r²SCAN gives rhombohedral Ga₂Zn₇Sc₃ in R-3m, No. 166 a DOS(EF) of 0.60 per eV per atom.
r²SCAN gives tetragonal Ni₂FeMo in I4/mmm, No. 139 a DOS(EF) of 0.69 per eV per atom.
r²SCAN gives hexagonal ordered TiPtGa₀.₅Al₀.₅ in P-6m2, No. 187 a DOS(EF) of 0.41 per eV per atom.
r²SCAN gives tetragonal IrU₂C₂ in I4/mmm, No. 139 a DOS(EF) of 0.67 per eV per atom.
r²SCAN predicts that monoclinic Mg₅Sc in C2/m, No. 12 has a DOS(EF) of 0.52 per eV per atom.
r²SCAN gives monoclinic Au₆MnMg in C2/m, No. 12 a DOS(EF) of 0.30 per eV per atom.
r²SCAN+rVV10 predicts that trigonal Bi₂Te in P-3m1, No. 164 has a DOS(EF) of 0.042 per eV per atom.
r²SCAN+rVV10 gives monoclinic Zr₂SbSe₆ in C2/m, No. 12 a DOS(EF) of 0.25 per eV per atom.
r²SCAN+rVV10 predicts that monoclinic ZrPuRb₂Te₄ in P2/m, No. 10 has a DOS(EF) of 0.48 per eV per atom.
r²SCAN predicts that tetragonal Ga₃ZnPt₄La₂ in P-4m2, No. 115 has a DOS(EF) of 0.76 per eV per atom.
r²SCAN gives orthorhombic AgSrBa₂ in Cmcm, No. 63 a DOS(EF) of 0.99 per eV per atom.
r²SCAN gives Cu15AuZn4 in P4/mmm a DOS(EF) of 0.26 per eV per atom.
r²SCAN predicts that tetragonal InCo₄Dy₇Ge₁₂ in P4/m, No. 83 has a DOS(EF) of 0.42 per eV per atom.
r²SCAN gives rhombohedral AuCuPd₂ in R3m, No. 160 a DOS(EF) of 0.53 per eV per atom.
r²SCAN gives marcasite CrSb₂ a DOS(EF) of 0.24 per eV per atom.
r²SCAN+U gives monoclinic Ti₅LaSr₄O₁₅ in C2/m, No. 12 a DOS(EF) of 0.15 per eV per atom.
r²SCAN gives rhombohedral AuPtPd₂ in R-3m, No. 166 a DOS(EF) of 1.12 per eV per atom.
r²SCAN predicts that triclinic Ir₃CoCr in P-1, No. 2 has a DOS(EF) of 0.72 per eV per atom.
r²SCAN predicts that monoclinic IrY₃Ba in P2₁/m, No. 11 has a DOS(EF) of 0.82 per eV per atom.
r²SCAN gives tetragonal BiPd₂Mg₂ in P4/mbm, No. 127 a DOS(EF) of 0.37 per eV per atom.
r²SCAN gives monoclinic Sn₃PtCa₂ in Cm, No. 8 a DOS(EF) of 0.42 per eV per atom.
r²SCAN predicts that orthorhombic SnPd₃Mg₂ in Cmmm, No. 65 has a DOS(EF) of 0.34 per eV per atom.
r²SCAN gives tetragonal SnAgSc₂ in P4/mmm, No. 123 a DOS(EF) of 0.67 per eV per atom.
r²SCAN gives Ca3Cu2Zn2Si4 in Immm a DOS(EF) of 0.30 per eV per atom.
r²SCAN predicts that orthorhombic AgCu₇ in Fmmm, No. 69 has a DOS(EF) of 0.29 per eV per atom.
r²SCAN predicts that Ca4Au3Bi in I4/mmm has a DOS(EF) of 0.42 per eV per atom.
r²SCAN predicts that monoclinic Al₂AgCu₃ in C2/c, No. 15 has a DOS(EF) of 0.21 per eV per atom.
r²SCAN gives monoclinic Mg₄ScLa in Cm, No. 8 a DOS(EF) of 0.67 per eV per atom.
r²SCAN+U gives K4NaCe3O8 in R-3m a DOS(EF) of 0.68 per eV per atom.
r²SCAN gives tetragonal FeCrCaC₂ in I-4m2, No. 119 a DOS(EF) of 0.40 per eV per atom.
r²SCAN predicts that monoclinic Sc₂Y₂C₂N in C2/m, No. 12 has a DOS(EF) of 0.091 per eV per atom.
r²SCAN predicts that AgPdS4 in P2/c has a DOS(EF) of 0.63 per eV per atom.